Calculated properties

According to r2SCAN+rVV10, a F interstitial defect in tellurobismuthite (Bi$_2$Te$_3$) has a d$_{min}$(F–Bi), q = +1 of 2.25 Å.